Calculated properties

r2SCAN+rVV10 gives the reaction O-InMe2* + NH2 → O-InMe(CH2)* + NH3 (hydrogen abstraction by a radical; following O-H* + InMe3 → O-InMe2* + CH4; the grafted In is bonded to one O and one OH of the surface) on low-cristobalite SiO$_2$(101) carrying 4.9 single (Q³) SiOH groups per 100 Å² (calculated in a cell of 1.63 square nanometers) a zero-point energy correction to the activation barrier from the adsorbed state of -0.08 eV, a ΔZPE (separated reactants → transition state) of -0.02 eV and a ZPE contribution to ΔE$_{rxn}$ (separated products relative to separated reactants) of 0.04 eV. r2SCAN+rVV10 predicts that the reaction SiHCl3(g) → SiHCl2* + Cl* (dissociative adsorption; SiHCl2 goes to the Ge atom and Cl to the Si atom) at the two atoms of one dimer (bare Si and bare Ge) on strained Si$_{0.5}$Ge$_{0.5}$(001)-(2×1):H, lattice-matched in plane to Si (−2.0%), with the reaction site excluded from the H coverage (cell cross-section 2.36 nm² parallel to the surface) (remark: one random arrangement of the alloy) has a zero-point energy correction to the activation energy from the adsorbed state of -0.01 eV, a ZPE(TS) − ZPE(separated reactants) of 0.00 eV, a ZPE(adsorbed state before reaction) − ZPE(separated reactants) of 0.01 eV and a zero-point correction to ΔE$_{rxn}$, from the separated reactants to the product of 0.02 eV. r2SCAN+rVV10 gives the reaction SiH2Cl* → SiHCl* + H* (decomposition of an adsorbed fragment; the group's H moves to a surface Si atom that is three or more bonds from its site, and its Si atom bonds to a surface Si atom that is two bonds from its site) at the two atoms of one dimer (Si-SiH2Cl and Si-Cl) on otherwise clean Si(001)-2×1 with an in-plane strain of +3.0% (cell cross-section 2.51 nm² parallel to the surface) (remark: a bare dimer is flat rather than buckled in some state; on this stretched face a flat dimer may be lower) a ZPVE correction to the activation barrier of -0.13 eV and a difference in zero-point energy between products and reactants (products minus reactants) of 0.01 eV. r2SCAN+rVV10 gives the etch step (*N)Si(OH)3 + H2O(g) → *NH + Si(OH)4(g) (H2O breaking the last Si-N back bond; once the site has reacted with 2 H2O) on β-Si$_3$N$_4$(0001) terminated with 6.0 NH$_2$/nm² and 6.0 NH/nm² (simulation cell with a 1.50 nm² cross-section parallel to the surface) a zero-point correction to the activation barrier from the adsorbed state of -0.08 eV, a ΔZPE of the transition state relative to the separated reactants of 0.02 eV, a ZPE correction to E$_{ads}$ before reaction of 0.1 eV and a ZPVE correction to ΔE$_{rxn}$ (separated products relative to separated reactants) of 0.04 eV. r2SCAN+rVV10 gives the etch step *MoO2 + *O → MoO3(g) (the Mo is an adatom, and takes O from the terrace) on Mo(110) with a terrace O density of 8.0 per nm² (simulation cell with a 1.12 nm² cross-section parallel to the surface) (remark: the saddle may be that of another motion) a zero-point vibrational energy correction to the activation barrier of -0.02 eV. r2SCAN+rVV10 predicts that the etch step HF(g) → F (on 1 Ru) + H (on 1 O) (HF splitting its H-F bond, starting over Ru and O) on Ru(0001), with a quarter layer of O in hcp hollows (2×2) (simulation cell with a 1.01 nm² cross-section parallel to the surface) has a zero-point correction to the activation barrier from the adsorbed state of -0.10 eV, a ΔZPE of the transition state relative to the separated reactants of -0.04 eV, a ZPE correction to E$_{ads}$ before reaction of 0.06 eV and a change in zero-point energy from the separated reactants to the product of 0.07 eV. r2SCAN+rVV10 gives the reaction O-H* + Hf(MeCp)2Me(OMe) → O-Hf(MeCp)2(OMe)* + CH4 (first ligand exchange) on monoclinic HfO$_2$($\bar{1}$11) ALD starting surface with 2.3 terminal hydroxyls and 2.3 bridging hydroxyls (OH) per nm² (cell cross-section 1.31 nm² parallel to the surface) (remark: other bonds change too) a zero-point energy correction to the activation energy from the adsorbed state of -0.13 eV, a ZPE(TS) − ZPE(separated reactants) of -0.09 eV and a ZPE(separated products) − ZPE(separated reactants) of -0.04 eV. r2SCAN+rVV10 gives the etch step *AuCl2 + *Cl → AuCl3(g) (the Au is an adatom, and takes Cl from the terrace) on Au(111) with a terrace Cl density of 3.4 per nm² (simulation cell with a 1.16 nm² cross-section parallel to the surface) (remark: the saddle may be that of another motion) a ZPE correction to the activation energy (from the start of the reaction path) of 0.00 eV. r2SCAN+rVV10 gives the reaction Cl* + H* → HCl(g) (recombinative desorption) at neighbouring atoms of two dimers in one row (Ge-Cl and Ge-H) on Ge(001)-(2×1), bare except at the reaction site (cell cross-section 2.56 nm² parallel to the surface) a ZPVE correction to the activation barrier of -0.07 eV and a change in the reaction energy on including ZPE, with the products fully separated of -0.06 eV. r2SCAN+rVV10 predicts that the reaction Mg(C5H5)2(g) + H* → MgC5H5* + C5H6(g) (exchange with a surface group; the molecule's C atom bonds to the surface group's H atom, and the rest of the molecule stays on the surface) at a surface Ga atom on H/Al$_{0.25}$Ga$_{0.75}$N(0001) (three out of four top-layer atoms carry H, 1.04 nm² simulation cell) (remark: crowded by its periodic images; one random arrangement of the alloy; other bonds change too) has a ZPE correction to the activation barrier, measured from the start of the path of -0.06 eV and a ZPE(TS) − ZPE(separated reactants) of -0.05 eV. r2SCAN+rVV10 predicts that the ligand transfer F* + AlCl(CH3)2 → Cl* + AlF(CH3)2, which hands Cl to a top Ga atom (originally bonded to 6 F) on hexacoordinate site on the (01$\bar{1}$2) face of GaF$_3$ (simulation cell with a 2.01 nm² cross-section parallel to the surface) has a ZPE correction to the activation energy (from the start of the reaction path) of -0.01 eV, a ΔZPE of the transition state relative to the separated reactants of 0.06 eV, a ZPE correction to E$_{ads}$ before reaction of 0.05 eV and a ZPVE correction to ΔE$_{rxn}$ (separated products relative to separated reactants) of -0.01 eV. r2SCAN+rVV10 predicts that the reaction O-H* + GaMe3 → O-GaMe2* + CH4 (first ligand exchange) on hydroxyl-terminated α-Al$_2$O$_3$(0001), 15.3 bridging OH per nm² (cell cross-section 1.37 nm² parallel to the surface) has a zero-point energy correction to the activation energy from the adsorbed state of -0.13 eV, a ZPE(TS) − ZPE(separated reactants) of -0.11 eV, a ZPE(adsorbed state before reaction) − ZPE(separated reactants) of 0.02 eV and a ZPE(separated products) − ZPE(separated reactants) of -0.05 eV. r2SCAN+rVV10 predicts that the reaction Ga(CH3)2* → GaCH3* + CH3* (decomposition of an adsorbed fragment; the group's CH3 moves to a surface Ga atom that is two bonds from its site, and its Ga atom bonds to a surface As atom that is bonded to its site) at a threefold atom at the trench's edge and the dimer atom that it bears (Ga-CH3 and As-Ga(CH3)2) on otherwise adsorbate-free β2(2×4) GaAs(001) (cell cross-section 2.55 nm² parallel to the surface) (remark: the surface rearranged as it relaxed) has a ZPVE correction to the activation barrier of -0.03 eV and a difference in zero-point energy between products and reactants (products minus reactants) of 0.00 eV.